We ran r2SCAN+U and HSE06 on CrIrF6 (R-3) and found that its total (electronic + ionic) dielectric constant is 4.9. When triclinic titanium iodate (Ti(IO3)4) (No. 2) is calculated with DFT (r2SCAN), the total (electronic + ionic) dielectric constant is 28.9.